Calculated properties

Crystal, Case, Functional, Remark, Tensile (+) or compressive (−) surface stress along the cell's 4.95 Å axis [N/m], Diagonal component of the surface stress tensor perpendicular to the 4.95 Å lattice vector (tension taken as positive) [N/m], Shear surface stress abs(f12) (axis 1 along the 4.95 Å lattice vector) [N/m]
Pbcn Hf0.5Zr0.5O2 (010) slab in vacuum (6 cation layers), "clean slab, Hf and Zr on alternating planes, indexed to a 4.9 × 5.7 × 5.2 Å bulk cell", r2SCAN+rVV10, not checked against measurements, 1.01, 3.26, 4.79